First-principles data

Crystal	Space group	Case	Method	Remark	m_e* [m0]
Al2BPAs2	P3m1	-	hybrid DFT (HSE06)	-	0.20
monoclinic CoFCl	#11	-	rVV10	doubtful	5.55
orthorhombic Mg₃Ca₅C₁₆	#69	-	vdW-DF	-	0.50
trigonal AgPt₂Se₃	#164	-	hybrid DFT (HSE06)	-	0.24
monoclinic AlIn₂ScN₄	#6	-	DFT-PBEsol	-	0.22
tetragonal V₄KCs₃N₈	#115	-	DFT-PBEsol	-	0.21
tetragonal Ba₄SbTe₂Cl	#139	-	DFT-PBEsol	doubtful	0.36
tetragonal Sb₂H₈IBr	#99	-	vdW-DF3-opt2	doubtful	0.46
γ-H₄NBr	#129	two-dimensional crystal, N = 2 layers	mBEEF	-	0.47
monoclinic NiC₄N₂H₈O₄	#12	-	optPBE-vdW	doubtful	2.05
monoclinic CaOCl	#12	two-dimensional crystal, N = 2 layers	rVV10	doubtful	0.86
trigonal PtSnTiSe₆	#149	-	r2SCAN+rVV10	doubtful	1.11
monoclinic Zn₃CdS₃Se	#8	-	DFT (LDA)	-	0.12
rhombohedral BiSrBaAt	#160	-	DFT-PBEsol	-	0.13
monoclinic Ga₄AlP₂As₃	#8	-	r2SCAN+D3(BJ)	doubtful	0.12
InSbO3	R-3	-	r2SCAN+D3(BJ)	doubtful	1.34